First-principles data

rocksalt VC (Fm-3m, no. 225) by linear response in r2SCAN -> λ_e-ph 0.98